First-principles data

Compound	Space group	Functional	Result	experimental value
La3PdBr3	I4132	a learned potential, Reuss's bound at 300 K, on a structure that the potential relaxed and DFT didn't	MLIP-predicted bulk modulus (Reuss average) at 300 K 30.1 GPa	-
SrAuSi	P-6m2	DFT-PBEsol	resistivity of a square wire of width 8 nm at 300 K 27.2 uOhm cm	-
Cs2Pb2O3	I2_13, cubic	DFT-HSE06	calculated VBM–CBM gap 2.5 eV	-
Pb3SnSiS7	P63	DFT-r2SCAN	density ρ 5.52 g/cm³; energy relative to competing phases 29 meV atom⁻¹; E_coh 3.74 eV atom⁻¹	-
TlCl	Cmcm	DD-r2SCANH with spin-orbit coupling	calculated VBM–CBM gap 3.6 eV	TlCl (cubic, Pm-3m): band gap 3.2 eV
Li3AgBr4	Pm-3m, cubic	r2SCAN+rVV10, averaged at 300 K	direction-averaged hole mass 0.58 m_e	-
Mg2ZnWN4	Pmn21	DFT-PBEsol	net spin moment 0.0 μB per atom	-
PdCuZn	P4mm, tetragonal	DFT-r2SCAN	density ρ 9.92 g/cm³; E_coh 3.49 eV atom⁻¹; DOS at the Fermi level 0.288 per eV per atom	-